Computed values

When the sodium zinc tantalum oxide NaZn2Ta3O10 (P4/mmm) is calculated with B3LYP, the calculated bandgap energy is 1.81 eV.
In experiments on unstrained SrTiO3 (perovskite, Pm-3m), the band gap is 3.26 eV. We ran WC on tausonite (strontium titanium oxide) (-4.5% equibiaxial strain in (001), other strain components zero) and found that its calculated bandgap energy is 1.90 eV.
When the cadmium lead sulfide Cd5PbS6 (Cm) is calculated with PBE0@PBE, the calculated bandgap energy is 2.46 eV.
We ran GGA-PBE on ordered Ga0.5Sc0.5N (P-4m2) and found that its calculated bandgap energy is 1.82 eV.